Simulation summary

According to r²SCAN on HSE06 geometries, Ti on Zr's site next to interstitial O in monoclinic ZrO2 in P21/c (charge -1, spin 1/2, about C1 symmetry, nucleus: O with 3 Zr at 2.06 to 2.12 Å, 4.46 Å from the atom with the most spin) (remark: this charge is never the stable one) has a nuclear quadrupole coupling constant of ¹⁷O of -0.65 MHz and a N↑ − N↓ in the atom's Voronoi cell of 0.023 electrons.
At the PBEsol on HSE06 geometries level, Si_Al–Zn_Al in sapphire (Al2O3) (charge -1, spin 1/2, about C1 symmetry, nucleus: O with 1 Si at 1.74 Å and 3 Al at 1.89 to 2.08 Å, 1.74 Å from the atom with the most spin) (remark: this charge is never the stable one; the sign means little, as η is near 1) shows a nuclear quadrupole coupling constant of ¹⁷O of -2.90 MHz.
According to r²SCAN on HSE06 geometries, Mg on Hf's site next to Ta on Hf's site in monoclinic HfO2 in P21/c (charge 0, spin 1/2, about C1 symmetry, nucleus: O with 2 Hf at 1.99 to 2.06 Å and 1 Mg at 2.01 Å, 2.77 Å from the atom with the most spin) (remark: this charge is never the stable one) has a nuclear quadrupole coupling constant of ¹⁷O of 0.96 MHz and a N↑ − N↓ in the atom's Voronoi cell of 0.041 electrons.
According to r²SCAN on HSE06 geometries, Na_Mg–Vac_Mg in MgO (charge -1, spin 1, about C2v symmetry, nucleus: O with 6 Mg at 2.09 to 2.16 Å, 2.78 Å from the atom with the most spin, mean of 2 alike) has a nuclear quadrupole coupling constant of ¹⁷O of -1.31 MHz and a N↑ − N↓ in the atom's Voronoi cell of 0.077 electrons.
According to DD-PBE0 on HSE06 geometries, La on Zr's site next to W on Hf's site in HfZrO4 in Pc (polar orthorhombic phase, Hf and Zr in alternate (001) planes, charge -2, spin 3/2, about C1 symmetry, nucleus: O with 2 Zr at 2.01 to 2.14 Å and 1 W at 2.06 Å, 2.06 Å from the atom with the most spin) (remark: the sign means little, as η is near 1) has a nuclear quadrupole coupling constant of ¹⁷O of -2.04 MHz.
At the r²SCAN on HSE06 geometries level, S on O's site in β-Ga2O3 in C2/m (charge +1, spin 1/2, on the O site with 3 Ga at a mean 1.91 Å, about C1 symmetry, nucleus: O with 3 Ga at 1.85 to 1.92 Å, 3.24 Å from the atom with the most spin) (remark: this charge is never the stable one) shows a nuclear quadrupole coupling constant of ¹⁷O of 6.71 MHz and a N↑ − N↓ in the atom's Voronoi cell of 0.033 electrons.
At the DD-PBE0 on HSE06 geometries level, La_Hf–Ti_Hf in HfO4Si in No. 141 (charge +1, spin 1, about C1 symmetry, nucleus: O with 1 Si at 1.66 Å and 2 Hf at 2.20 to 2.29 Å, 8.21 Å from the atom with the most spin) (remark: the sign means little, as η is near 1) shows a nuclear quadrupole coupling constant of ¹⁷O of 4.32 MHz.
According to DD-PBE0 on HSE06 geometries, a vanadium atom occupying a titanium lattice site in anatase O2Ti (charge -1, spin 1, about C2v symmetry, nucleus: O with 2 Ti at 1.88 to 1.95 Å and 1 V at 1.97 Å, 1.97 Å from the atom with the most spin, mean of 2 alike) (remark: the sign means little, as η is near 1) has a nuclear quadrupole coupling constant of ¹⁷O of -1.26 MHz.